| Crystal | Symmetry | Case | Method | Remark | Result | experimental value |
|---|---|---|---|---|---|---|
| process AsH(SiH3)(g) + e⁻ → As(SiH3)(g) + H⁺(g) + 2e⁻ | - | - | r2SCAN-D4//ωB97X-D3(BJ) | not checked against measurements | thermochemical threshold energy at 0 K 16.52 eV | - |
| gas-phase ZrO homolysis to Zr and O | - | - | CCSD(T)//ωB97X-D3(BJ) | not checked against measurements; some of this molecule's thresholds have a large triples correction; a ground state's spin is unsure; an atom's spin-orbit lowering may be too small | bond dissociation energy at 0 K 7.83 eV | - |
| a-In-Ga-O (cation ratio In:Ga = 1:1) | - | O atom (bonded to 1 In and 2 Ga; 2.57 Å from the defect) at interstitial H (charge +1; as a hydroxyl; nearest metals Ga at 2.4 Å, In at 2.6 Å, Ga at 2.9 Å, In at 3.0 Å and In at 3.2 Å) | r²SCAN | not checked against measurements; a learned potential made the glass; without the cell's charged background, about 0.2 eV higher per unit of positive charge; with the core hole its sign may differ | initial-state O 1s binding-energy shift (relative to its element's mean in the defect-free film) 0.32 eV; initial-state O 1s binding-energy shift (relative to the same atom without the defect) 0.14 eV | - |
| WSi2 | I4/mmm | (001) surface, outer planes as cut: W/Si/Si/W at depths of 0.0/1.3/2.6/3.9 Å, axes: 3.2 × 3.2 × 7.9 Å | optB88-vdW//rev-vdW-DF2 | not checked against measurements | work function 4.60 eV | WSi2 (I4/mmm): work function 4.62 eV |
| theta-CuAl2 | - | (111) top surface, current in that plane and perpendicular to [10-1], single crystal with fully diffuse surfaces | r2SCAN + a Boltzmann size-effect model | not checked against measurements; its bulk resistivity comes from a calculation that missed its lab check | thin-film resistivity at 295 K (5 nm thick) 13.4 μΩ cm; thin-film resistivity at 295 K (10 nm thick) 9.55 μΩ cm; thin-film resistivity at 295 K (20 nm thick) 7.49 μΩ cm | - |
| pair of neutral Ca and Sr atoms in vacuum | - | lowest electronic state found, classical scattering by the repulsive part of the potential, by centre-of-mass energy | scalar-relativistic r2SCAN | not checked against measurements | momentum-transfer cross section (at 100 eV) 4.44 Å²; momentum-transfer cross section (at 300 eV) 2.57 Å²; momentum-transfer cross section (at 1000 eV) 1.26 Å²; momentum-transfer cross section (at 3000 eV) 0.604 Å² | - |
| Si3N4 film on the Si(001) substrate | - | N atom (bonded to 3 Si at 1.68 to 1.87 Å; 0.0 Å from the defect's centre; 0.7 Å into the Si from the interface) at an N dangling bond (backed by two Si) (charge +1; 0.7 Å into the Si from the interface) in a stack | HSE06 ΔSCF | atoms' shifts narrowly missed their lab check; one small model of the interface | core-level N 1s binding-energy shift (relative to the same atom without the defect) 0.20 eV | - |
| POF3 on Mo(110) | - | - | r2SCAN+rVV10//rev-vdW-DF2 | the same calculation in rev-vdW-DF2 missed its lab check on binding energies | harmonic free energy of adsorption at 10 Pa (200 °C) -0.69 eV; harmonic free energy of adsorption at 10 Pa (300 °C) -0.44 eV; harmonic free energy of adsorption at 10 Pa (400 °C) -0.20 eV | - |
| H2O2 adsorbed on bare Ir(111) | - | coverage 0.98 per nm², intact | vdW-DF2 | the same calculation in r2SCAN+rVV10 missed its lab check; at best metastable, as a reacted form is lower in r2SCAN+rVV10 | adsorption energy (negative if bound) -0.43 eV | - |
| amorphous HfO2 with 6.7 OH per nm² | - | reaction [C5H7O2]* + Hf(NMe2)4 → NMe2* + [C5H7O2]Hf(NMe2)3* (Hf(NMe2)4 = tetrakis(dimethylamido)hafnium) at a full inhibitor layer of acetylacetone (enol) (bound by Hacac + OH* → C5H7O2* + H2O; 3.3 per nm²), 1.19 nm² cell | HSE06-D3(BJ)//r2SCAN+rVV10 | not checked against measurements; a product has no bond to the surface, and might desorb; one patch of a glass that a learned potential made | reaction energy (from the separated reactants to the adsorbed products) -0.67 eV | - |
| reaction CHNH2* → NH2* + CH* on Mo/Si-terminated tetragonal MoSi2(110) | - | - | harmonic transition-state theory on RPBE//rev-vdW-DF2 | - | log10 of the forward rate constant in s⁻¹ (200 °C) 8.6; log10 of the forward rate constant in s⁻¹ (300 °C) 9.5; log10 of the forward rate constant in s⁻¹ (400 °C) 10.1; log10 of the backward rate constant in s⁻¹ (300 °C, per site at unit coverages) -2.3 | - |
| the aqueous reaction CH3C(O)OOH + SiH2(CH3)(SiH2OH) → CH3COOH + SiH2(CH3)(OSiH2OH) | - | undissociated molecules at 1 mol/L in pure water, no explicit solvent | LC-ωPBE-D3(BJ)/SMD//B3LYP-D4 | checked against only a few measurements | Gibbs energy of reaction at 25 °C -542.3 kJ/mol | - |
| aqueous conversion of [Co(NH3)3(H2O)3]²⁺ (octahedral, quartet) to [Co(NH3)3(H2O)3]²⁺ (octahedral, doublet) | - | - | ωB97M-V/SMD//B3LYP-D4 with no outer waters | not checked against measurements | standard Gibbs energy change at 25 °C 36.2 kJ/mol | - |
| a-InGaZnO4 (low density, 4.75 g/cc) | - | O atom (bonded to 1 In, 1 Ga and 1 Zn; 3.93 Å from the defect) at interstitial H (charge +1; as a hydroxyl; nearest metals Ga at 2.2 Å, Zn at 2.3 Å, Zn at 2.4 Å, In at 3.1 Å and Ga at 3.1 Å) | LAK on r2SCAN geometries | such values missed their lab check; a learned potential made the glass; includes a lasting rearrangement of the glass | quadrupole coupling C_Q of ¹⁷O 4.02 MHz | - |
| free film of θ (C2/m) Al2O3 | - | with water at a chemical potential of -1.5 eV from a free molecule's energy at 0 K, from bulk and surface energies alone | PBEsol on r2SCAN+rVV10 geometries | the same calculation in r2SCAN+rVV10 missed its lab check | thickness below which it is more stable than the α (corundum, R-3c) phase (at that phase's density) 2.2 nm | - |
| gas-phase reaction Ni(MeCp)2 + HF → Ni(MeCp)F + MeCpH | - | - | PBE0-D3(BJ) | not checked against measurements; the saddle lies below the separated products; the barrier from the reactants' complex may be much higher | activation enthalpy at 298 K (one step, from separated reactants) 50.0 kJ/mol; activation entropy at 298 K and 1 bar (one step, from separated reactants) -134 J/(mol K) | - |
| hcp Ru(0001) / 2 atomic planes of bcc Mo(110) / hcp Ru(0001) junction | - | listed from the bottom up, matched at 15:14:15 surface cells, strained by up to 1.8%, each crystal's close-packed rows turned from the last one's by 11° then 11° | RPBE | the same calculation in r2SCAN missed its lab check; an idealized interface | work of adhesion (between the Mo and the upper Ru) 4.21 J/m² | - |
| clean GaAs(110) | - | reaction Si (adatom) + Ga (top layer) → Si (top layer) + Ga (adatom) (an adatom's exchange into the top layer), 1.35 nm² cell | r2SCAN+rVV10 | not checked against measurements | reaction energy -0.67 eV; reaction energy (to the product, at the best site found) -0.80 eV | - |
| diamond cubic Si | Fd-3m | Sn on Si's site next to interstitial C, charge 0, Cs symmetry | PBEsol at r2SCAN's lattice | - | mean distance from C to 3 Si neighbours (for the defect's C, 64-site cell, one k-point) 1.779 Å | - |
| gas-phase dissociative ionization e⁻ + SiMeBr3 → SiBr3⁺ + CH3 + 2 e⁻ | - | - | CCSD(T)//ωB97X-D3(BJ) | not checked against measurements | thermochemical threshold energy at 0 K 11.43 eV | - |
| amorphous HfO2 on amorphous InGa3Zn2O8 | - | Zn atom (bonded to 4 O at 1.89 to 2.12 Å; 6.2 Å into the amorphous InGa3Zn2O8 from the interface) in a stack | HSE06 | one small model of the interface | intrinsic-atomic-orbital (IAO) charge of Zn (ground state) 1.54 e | - |
| Q³ α-cristobalite SiO2(101) surface (4.9 SiOH nm⁻²) | - | band of the skeletal bend at N bonded to two C and Hf (mixed with the torsion of CH3 bonded to N; Hf-N stretch of N bonded to two C and Hf; one mode per cell) at the reacting site after the step O-Hf(C5H5)(NMe2)2* → O-HfH(C5H5)(NMe2)* + MeN=CH2 (earlier: HfCp(NMe2)3 binds at O-H and loses NMe2 as HNMe2), 1.6 nm² cell | GGA-PBEsol | not checked against measurements; the product may have lower forms; rough, from few k-points | infrared intensity (per cell, summed over both in-plane directions) 1.6 km/mol | - |
| N DB with three Ga back bonds near the SiO2/GaN interfaces on the polar faces | - | 0.8 Å into the GaN from interface 2, the N face, (000-1), of GaN against SiO2, total charge 0, reaction: N• + H2 → N-H + H | r2SCAN + harmonic transition-state theory | one path at one site in one model; only H's modes are counted; no tunnelling; not checked against measurements | kinetic isotope effect on the reverse rate, hydrogen over deuterium (at 125 °C) 1.6; kinetic isotope effect on the reverse rate, hydrogen over deuterium (at 400 °C) 1.5 | - |
| 4H-SiC | - | silver interstitial, net spin 1 μB at charge +2 and 0 μB at charge +1, in a metastable form at charge +1 | DD-r2SCAN + one-dimensional multiphonon theory with HSE06 coupling | from an extrapolated curve; such values missed their lab check badly, and real capture can be far faster | direct multiphonon capture cross-section at 300 K (hole capture at charge +1) 1.9e-18 cm² | - |